Computed values

Zr3Mn2Cu [P4/mmm] by r²SCAN → states at the Fermi level per eV per atom of its element (Zr 4d) 0.85, states at the Fermi level per eV per atom of its element (Mn 3d) 0.49, states at the Fermi level per eV per atom of its element (Cu 3d) 0.13
Al3(PO4)2F3·7H2O [P-1] by r²SCAN+rVV10 → electron mass within layers 0.56 m_e, electron density of states mass 0.55 m_e, effective density of conduction states at 300 K 1e+19 per cm³, distance to the next conduction band 1.53 eV, hole mass 18 m_e, hole mass within layers 12 m_e
cesium strontium lead chloride (Cs2SrPbCl6) [Fm-3m] by r²SCAN+rVV10 → mean Bader charge (Cs) 0.90 e, mean Bader charge (Sr) 1.60 e, mean Bader charge (Pb) 1.34 e, mean Bader charge (Cl) -0.79 e
thallium mercury gallium chloride (TlHgGaCl4) [C2/m] by r²SCAN+rVV10 → electrons per atom (filled shells, Tl 6s) 2.0, band centre from the valence band top (filled shells, Tl 6s) -3.76 eV, electrons per atom (filled shells, Tl 6p) 0.7, electrons per atom (filled shells, Hg 5d) 10, band centre from the valence band top (filled shells, Hg 5d) -4.44 eV, electrons per atom (filled shells, Ga 4s) 0.9